{"formula": "orthorhombic Hf3MoC3N", "sg": "Amm2, #38", "xc": "DFT-r2SCAN", "ρ_calc [g/cm^3]": 12.12, "⟨d_NN⟩ [Å]": 2.220, "lattice parameter a [Å]": 3.192, "unit-cell edge length b [Å]": 6.397, "c [Å]": 9.141, "mean Mo-site bond distance (CN = 6) [Å]": 2.251}
{"formula": "trigonal Rb2KNb3O9", "sg": "P3m1, #156", "case": "external pressure of 12 GPa", "xc": "PET-OMat-S+D3(BJ) (machine-learned potential)", "volume [Å³ per atom]": 13}
{"formula": "TiTaNbMo6", "sg": "P312", "case": "-1.5% biaxial strain in the (0001) plane", "xc": "DFT-r2SCAN", "mean density of states in a window of roughly ±0.2 eV centred on E_F [states/eV per atom]": 0.609, "strain energy [meV per atom]": 6.764, "mean in-plane stress σ_∥ (positive = tensile) [GPa]": -4.349}
{"formula": "monoclinic PdPtIn3", "sg": "P2/m, #10", "xc": "DFT-r2SCAN", "ρ_calc [g/cm^3]": 10.66, "⟨d_NN⟩ [Å]": 2.735, "lattice parameter a [Å]": 5.526, "unit-cell edge length b [Å]": 4.591, "c [Å]": 7.934, "lattice angle β of the conventional cell [deg]": 90.02}
{"formula": "In4NAsBi2", "sg": "P3m1", "xc": "DFT-HSE06", "calculated band gap [eV]": 0.0}
{"formula": "trigonal Cs2MoI3Br3", "sg": "P-3m1, #164", "case": "biaxially strained by -1% in the (0001) plane", "xc": "DFT-HSE06", "largest on-site spin moment [μB]": 1.794}
{"formula": "triclinic C14H14N4O6", "sg": "P-1, #2", "case": "external pressure of 1.5 GPa", "xc": "r²SCAN+D3(BJ)", "calculated band gap [eV]": 2.2}
{"formula": "A15 Cr3Ir", "case": "external pressure of 15 GPa", "xc": "DFT-r2SCAN", "calculated band gap [eV]": 0.0, "measured": "Cr3Ir (Pm-3n) at ambient pressure: band gap 0 eV (a metal, no gap)"}
{"formula": "monoclinic PdNb2O6", "sg": "C2/m, #12", "xc": "DFT-HSE06", "volume [Å³ per atom]": 13}
{"formula": "RbNiO6I", "sg": "P312", "case": "on the lattice of KNiO6I", "xc": "DFT-r2SCAN", "B_0 [GPa]": 84}
{"formula": "monoclinic C6H4Br2O2Se", "sg": "Pc, #7", "xc": "r²SCAN+D3(BJ)-ATM", "remark": "doubtful", "m_h* (harmonic average over directions) [m0]": 5.288}
{"formula": "orthorhombic Ca2Rh", "sg": "Pnma, #62", "xc": "PET-OMat-S (machine-learned potential)", "volume [Å³ per atom]": 26}